Computed values

r2SCAN on HSE06 geometries predicts that the complex formed by a Mg substitutional on Si and a B substitutional on Si in 4H-silicon carbide (4H host, -1 charge state, spin-1 center on two quasi-cubic Si sites, symmetry close to C1) (remark: the ground state is unsure) has a spin population summed over all B atoms of -0.01 electrons, a spin population summed over all C atoms of 1.84 electrons, a spin population summed over all Mg atoms of 0.11 electrons and a spin population summed over all Si atoms of 0.06 electrons. hybrid DFT (HSE06) gives the complex formed by a Mg substitutional on Si and a B substitutional on Si in beta-silicon nitride (charge state -2, total spin 1/2, point group approx. Cs) a spin population summed over all B atoms of -0.01 electrons, a spin population summed over all Mg atoms of 0.00 electrons, a spin population summed over all N atoms of 0.99 electrons and a spin population summed over all Si atoms of 0.02 electrons. DD-PBE0 on HSE06 geometries predicts that the complex formed by a B vacancy and a S substitutional on N in zinc-blende boron nitride (charge state +1, total spin 1/2, point group approx. Cs) (remark: may be spin-contaminated) has a spin population summed over all B atoms of 0.03 electrons, a spin population summed over all N atoms of 0.92 electrons and a spin population summed over all S atoms of 0.05 electrons.